Computed values

| Formula | Symmetry | Case | Functional | Remark | Result |
|---|---|---|---|---|---|
| CHC/Rh(100) | - | cell cross-section 1.16 nm^2 | RPBE//rev-vdW-DF2 | - | mean formation energy per adsorbate (0.9 per nm², against CH4(g) and H2(g)) 2.51 eV; mean formation energy per adsorbate (3.4 per nm², against CH4(g) and H2(g)) 2.56 eV; mean formation energy per adsorbate (5.2 per nm², against CH4(g) and H2(g)) 2.64 eV; mean formation energy per adsorbate (6.9 per nm², against CH4(g) and H2(g)) 2.72 eV; mean formation energy per adsorbate (7.7 per nm², against CH4(g) and H2(g)) 3.04 eV; mean formation energy per adsorbate (8.6 per nm², against CH4(g) and H2(g)) 3.35 eV |
| polar orthorhombic (Pca21) Hf0.5Zr0.5O2 with Lu on 6.25% of the cation sites and compensating vacancies on 1.56% of the O sites | - | clamped to the polar phase's (001) plane at -2% biaxial strain, in its own lowest orientation, one quasi-random Hf15Zr15Lu2O63 cell | HSE06 on r2SCAN+rVV10 geometries | not checked against measurements | energy relative to the polar Pca21 film -28.9 meV per formula unit |
| amorphous oxide of Ga and Zn in the atomic ratio 1:2 | - | O atom (bonded to 1 Ga and 3 Zn; to 4 Zn without the defect; 3.80 Å from the defect) at interstitial H (charge -1; as a hydroxyl; nearest metals Ga at 2.4 Å, Ga at 2.6 Å, Zn at 2.6 Å, Zn at 2.8 Å and Zn at 3.0 Å) | HSE06 on r2SCAN geometries | such values missed their lab check; a learned potential made the glass; metals trap two of the electrons, and in HSE06 such forms are almost never as stable as charge +1 | quadrupole coupling C_Q of ¹⁷O -1.79 MHz |
| CuCl(110) surface | - | ligand transfer Cl* + Si(CH3)3(NMe2) → NMe2* + SiCl(CH3)3, which hands NMe2 to a top Cu atom (originally bonded to 3 Cl), 1.60 nm^2 surface supercell | rev-vdW-DF2//r2SCAN+rVV10 | not checked against measurements; other bonds change too; the product has a lower form; the whole slab distorted, so it may not be the real surface | reaction energy (from the separated reactants to the separated products) 1.09 eV; desorption energy of the gaseous product 0.85 eV |
| NiSi | Pnma, orthorhombic | P in an interstitial position (P_i), metastable kick-out configuration, P on an Si site, neighbours 5 Ni and 2 Si, displaced Si forms an Si-on-Ni antisite, Ni relaxed off-lattice, 0.29 Å from nearest ideal Si site | r2SCAN+rVV10 on rescaled r2SCAN geometries | not checked against measurements; the lowest interstitial has a host atom off its site, which may take a high barrier to reach | relative energy (above r2SCAN's most stable site, which has P next to 5 Ni and 2 Si, one Si atom moved from its own site to a site of Ni, host Ni displaced off the lattice sites; without zero-point energy) 0.15 eV |
| hydroxyl-terminated wurtzite ZnO(0001) with bridging OH at a surface density of 5.6 nm⁻² | - | surface O atom (bonded to Zn, and to Zr of the adsorbate; 0.6 Å above the adsorbate-free surface's top heavy atom) beside the adsorbed product of the step O-H* + ZrCp(NMe2)3 → O-Zr(C5H5)(NMe2)2* + HNMe2, adsorption density 0.92 nm⁻² | r2SCAN on r2SCAN+rVV10 geometries | the slab has an unscreened polarization field; the product may have lower forms | Bader charge of O (ground state) -1.19 e; Bader charge of O (with the core hole, counting its charge) -0.74 e |
| adsorbed Ir(acac)(CO)2 → adsorbed Ir(CO)2 + adsorbed acac on Ir(211) pre-covered by NH at 7.7 nm⁻² | - | 1.82 nm² cell, acac: acetylacetonate | r2SCAN+rVV10//rev-vdW-DF2 | the same calculation in rev-vdW-DF2 missed its lab check on clean surfaces' barriers; it may split as it lands | activation barrier from the adsorbed reactant 0.38 eV |
| elementary step TaF5* → TaF4* + F* on the Si termination of TaSi2(10-12) at 17.7 nm⁻² Ta precoverage | - | cell cross-section 1.53 nm^2 | harmonic transition-state theory on r2SCAN+rVV10//rev-vdW-DF2 | the same calculation in rev-vdW-DF2 missed its lab check on clean surfaces' barriers; the layer has a lower arrangement that the search missed; the surface itself rearranges; a lower path, on which other bonds change too, may exist; may be too fast, as any rise to the separated fragments isn't counted | log10 of the reaction probability per collision from the gas (300 °C) 0.0 |
| gaseous SiF(NH2)3 | - | name: triaminofluorosilane | G0W0@ωB97X-D3(BJ)//ωB97X-D3(BJ) | - | binding energy of occupied level 7 (counted from the highest, with levels of like energy grouped) 15.5 eV; binding energy of occupied level 8 (counted from the highest, with levels of like energy grouped) 15.8 eV; binding energy of occupied level 9 (counted from the highest, with levels of like energy grouped) 16.9 eV; binding energy of occupied level 10 (counted from the highest, with levels of like energy grouped) 17.2 eV; binding energy of occupied level 11 (counted from the highest, with levels of like energy grouped) 17.3 eV; binding energy of occupied level 12 (counted from the highest, with levels of like energy grouped) 18.6 eV |
| O vacancy with added S near the amorphous HfO2/amorphous In2O3 interface | - | in the amorphous In2O3, 2.4 Å away from interface 1 | hybrid DFT (HSE06) | one site in one model; one charge is only metastable; the glass itself may hold the carrier; includes a wider rearrangement of the stack; its depth differs with its charge; this method missed its lab check | transition level above valence band of amorphous In2O3 (+4/0) 2.12 eV; transition level above valence band of amorphous In2O3 (+2/+1) 2.83 eV |
| amorphous Al2O3 on amorphous SiO2 | - | Si atom (bonded to 4 O at 1.59 to 1.67 Å; 4.8 Å from the defect's centre; 1.3 Å into the amorphous SiO2 from the interface) at interstitial H (charge +1; 2.3 Å into the amorphous SiO2 from the interface) in a stack | r2SCAN ΔSCF on HSE06 geometries | atoms' shifts narrowly missed their lab check; one small model of the interface; includes a wider rearrangement of the stack; the frozen core made Si's shifts 12% too large in test molecules | core-level Si 2p binding-energy shift (relative to the mean line inside the amorphous SiO2 without the defect) 0.54 eV |
| clean bixbyite In2O3(111) surface | - | Cl atom (in Cl3Zr; bonded to Zr) of reacted ZrCl4 (split into Cl3Zr (on In and O) and Cl (on In)), adsorption density 0.56 nm⁻² | r2SCAN on r2SCAN+rVV10 geometries | other products may be lower | Bader charge of Cl (ground state) -0.59 e; Bader charge of Cl (with the core hole, counting its charge) 0.10 e; adsorbate's gain of Bader electrons with the core hole (which overstates the charge transfer) 0.28 |
| reaction Si(CH3)(OC(CH3)(CHC(CH3)(O)))* → acac* + SiCH3* on Pt(111) | - | acac: acetylacetonate | RPBE//rev-vdW-DF2 | not checked against measurements | reaction energy (each species adsorbed separately) 0.46 eV |
| exchange reaction SnH3(CH3)(g) + AlH3(g) → SnH4(g) + AlH2(CH3)(g) | - | - | ωB97X-D3(BJ) | - | activation entropy at 298 K and 1 bar (from separated reactants, singlet path) -140.8 J/(mol K); zero-point contribution to the activation enthalpy (from separated reactants, singlet path) 10.9 kJ/mol |
| the reaction H2O2* → OOH* + H* on Mo(110) precovered with 8.9 Cl per nm² | - | 1.12 nm² cell | harmonic transition-state theory on rev-vdW-DF2 | this method missed its lab check on clean surfaces' barriers; an adsorbed state may be short-lived; only a state on top of the layer, and a chemisorbed one may have been missed; only an estimate, as no saddle converged; may be too fast, as any rise to the separated fragments isn't counted; a reactant or product has no intact minimum | log10 of the forward rate constant in s⁻¹ (200 °C) 3.2; log10 of the forward rate constant in s⁻¹ (300 °C) 4.6; log10 of the forward rate constant in s⁻¹ (400 °C) 5.5 |
| 3C-SiC | F-43m, cubic | Au at the Si position (AuSi), M_tot = 1 μ_B at q = +2, M_tot = 2 μ_B at q = +1 | DFT (r2SCAN) | one charge would lose its carrier to a band; such barriers missed their lab check, and real ones can be far lower | classical capture barrier from the configuration-coordinate curves (hole capture at charge +1) 0.09 eV; Marcus capture barrier (hole capture at charge +1) 0.09 eV |
| baddeleyite (ZrO2) | - | Sr–Cl complex (SrZr–ClO), charge +3, on the O site with 3 Zr at 2.05 to 2.16 Å, atom: Sr with 7 O at 2.24 to 2.82 Å and 1 Cl at 3.09 Å, part of the defect | r2SCAN ΔSCF | such values missed their lab check, which had only other elements | core-level Sr 3d binding-energy shift (relative to Sr on Zr's site at charge -2) 2.39 eV; initial-state part of the Sr 3d shift (relative to Sr on Zr's site at charge -2) 2.34 eV; final-state (screening) part of the Sr 3d shift (relative to Sr on Zr's site at charge -2) 0.05 eV |
| monoclinic HfO2 | - | Cu–Y complex (Cu_i–Y_Hf), lowest-energy configuration for each charge state | hybrid DFT (HSE06) | not checked against measurements | transition level above valence band (+2/+1) 0.88 eV; pressure coefficient of the transition level's height above the valence band (+2/+1) -4 meV/GPa; pressure coefficient of the transition level's depth below the conduction band (+2/+1) 5 meV/GPa |
| the reaction Si2Cl6* → SiCl2SiCl3* + Cl* on Si-terminated tetragonal MoSi2(112) precovered with 19.4 Mo per nm² | - | 1.24 nm² cell | rev-vdW-DF2 | this method missed its lab check on clean surfaces' barriers; no saddle, as the path falls straight to the products; a reactant or product has no intact minimum; further bonds break past the saddle | energy of the proposed path's top relative to the gas-phase reactant -1.93 eV |
| aqueous oxidation of the Si-C bond in Si(OSiH3)2(OH)-CH3, a cluster model of a low-k organosilicate, by H2O2 with F⁻ | - | 3 more explicit waters, c(etchant) = 1 mol/L, etchant preassembled, oxidation in multiple steps | ωB97M-V/SMD//B3LYP-D4 | this method missed its lab check | electronic energy of the reactant complex relative to the separated reactants -48.2 kJ/mol; electronic energy of the first transition state relative to the separated reactants (Si-O forms and H transfer) 14.0 kJ/mol; electronic energy of the intermediate relative to the separated reactants (adduct) 7.5 kJ/mol; electronic energy of the product complex relative to the separated reactants -387.4 kJ/mol |
| amorphous oxide of Ga and Zn in the atomic ratio 5:1 | - | O atom (bonded to 3 Ga at 1.85 to 2.00 Å), no defects, quench #4 | HSE06 on r2SCAN geometries | such values missed their lab check; a learned potential made the glass | quadrupole coupling C_Q of ¹⁷O 4.38 MHz |
| HfAl3 | I4/mmm, tetragonal | isolated [100] nanowire with a diameter of 0.81 nm, made, tI8 D0₂₂ lattice, 12 atoms per period, as Al9Hf3, at 300 K, current parallel to the wire | PBEsol on rescaled r2SCAN geometries | not checked against measurements; functionals differ widely on its moments | ballistic conductance (Fermi level shifted by -0.2 eV) 3.93 G₀; ballistic conductance (Fermi level shifted by -0.1 eV) 4.08 G₀; ballistic conductance (Fermi level shifted by +0.1 eV) 3.48 G₀; ballistic conductance (Fermi level shifted by +0.2 eV) 3.97 G₀ |
| RuTi | Pm-3m | In on Ru's site | DFT (r2SCAN) | not checked against measurements | solution energy (against bulk In and bulk Ru) 2.30 eV |
| breaking of the Si-O bond in a cluster model of SiO2, Si(OH)2F-OSi(OH)3, on reaction with F⁻ in the aqueous phase | - | without additional explicit water molecules, etchant 1 mol L⁻¹, associative route | PBE0-D3(BJ)/SMD//B3LYP-D4 | this method missed its lab check; the change with temperature is unreliable; with so few waters the barrier may be far off | log10 of the Eyring rate per bond in s⁻¹ (80 °C, 1 mol/L of etchant) 3.2 |
| α-Al2O3 | R-3c, rhombohedral | vacancy–vacancy complex (VO–VO), M_tot = 1 μ_B at q = +3, M_tot = 0 μ_B at q = +2 | DD-r2SCAN | one charge is never the lowest (negative U); the pair isn't bound at some charges | transition level above valence band (+3/+2) 3.89 eV; transition level below conduction band (+3/+2) 6.26 eV |
| single CuInP2S6-type layer of CuSbP2Se6 | - | lowest-energy 1×2 search result, polar form's cell, space group P21 | r2SCAN+rVV10 | not checked against measurements; only roughly relaxed, and may have returned to the polar or another known form | energy relative to the polar form -73 meV per 10-atom cell; magnitude of the electrostatic potential step across it 0.00 V; thickness between its outer atomic planes 3.96 Å |
| protonolysis reaction TaBr4F(g) + HF(g) → TaBr3F2(g) + HBr(g) | - | - | ωB97M-V//ωB97X-D3(BJ) | this method missed its lab check on transition metals' reaction enthalpies | reaction enthalpy at 298 K -47.4 kJ/mol; Gibbs energy of reaction at 100 °C and 1 bar -48.1 kJ/mol; Gibbs energy of reaction at 200 °C and 1 bar -48.6 kJ/mol; Gibbs energy of reaction at 300 °C and 1 bar -49.1 kJ/mol; Gibbs energy of reaction at 400 °C and 1 bar -49.6 kJ/mol |
| (CH3)2NNH2* → N(CH3)2* + NH2* on C2H5-precovered Ru(0001) (4.9 C2H5/nm²) | - | cell cross-section 1.02 nm^2 | optB88-vdW//rev-vdW-DF2 | the same calculation in rev-vdW-DF2 missed its lab check on clean surfaces' barriers; the layer has a lower arrangement that the search missed; the barrier may be too high, as the path starts above the reactants' lowest state; the search may have missed a lower arrangement of the layer; any barrier to entering the layer is left out | energy of the transition state relative to the gas-phase reactant -0.40 eV |
| amorphous Ga2O3 | - | Ga atom (bonded to 4 O; 3.43 Å from the defect) (the higher in shift of 2 such) at an O vacancy with one H 2.4 Å away (charge -1; as H on metal; the missing O was bonded to 4 Ga; the metals nearest to the vacant site are Ga at 1.2 Å, Ga at 1.5 Å, Ga at 3.2 Å, Ga at 3.4 Å and Ga at 3.4 Å) | DFT (r2SCAN) | not checked against measurements; a learned potential made the glass; metals trap two of the electrons; without the cell's charged background, about 0.2 eV higher per unit of positive charge; with the core hole its sign may differ | initial-state Ga 1s binding-energy shift (relative to its element's mean in the defect-free film) 0.35 eV; initial-state Ga 1s binding-energy shift (relative to the same atom without the defect) 0.09 eV |
| amorphous SiO2 with 4.1 Si-CH3 per nm² | - | one impact of a neutral 25 eV Ar atom, incident along the normal, aimed at a point 0.1 Å from the middle of the widest gap between the top atoms, on a line that passes 1.83 Å from O 1.7 Å below the top and 1.53 Å from O 2.5 Å below the top, slab at 0 K, depths below the host's highest atom, negative above it | r2SCAN molecular dynamics | the total energy wasn't well conserved; one trajectory, not a mean; a learned potential made the glass | kinetic energy of the slab (at 38.8 fs) 3.16 eV; kinetic energy of the slab (at 44.8 fs) 5.98 eV; kinetic energy of the slab (at 127.3 fs) 6.53 eV; kinetic energy of the slab (at 286.3 fs) 7.37 eV; kinetic energy of the slab (at 467.8 fs) 6.01 eV; kinetic energy of the slab (at 637.3 fs) 4.48 eV |
| structurally rearranged NH2- and NH-functionalized amorphous Si3N4 that has adsorbed 3.4 HF molecules per square nanometer | - | 1.16 nm^2 surface supercell | RPBE//r2SCAN+rVV10 | a rebuilt layer, which a real surface needn't reach; one patch of a glass that a learned potential made; the starting surface has a lower form | shift of the vacuum level from the unmodified surface (against the potential deep in the slab) -0.14 eV |
| subsurface interstitial O under the Si/Ti-terminated TiSi(210) surface | - | axes b < c < a, 1.0 O atoms/nm², most stable site up to 2.15 Å deep | RPBE on rescaled rev-vdW-DF2 geometries | the same calculation in rev-vdW-DF2 missed its lab check on pure metals; a host atom moved far off its site | absorption energy (O taken from gaseous H2O minus H2, negative if exothermic) 0.38 eV; energy relative to O on the surface 1.60 eV |